Computed values

1. TlGeF2Br (P21/m), sheet, 3 layers: r2SCAN+rVV10 (remark: doubtful: the cell may not be fully relaxed) electron affinity 3.29 eV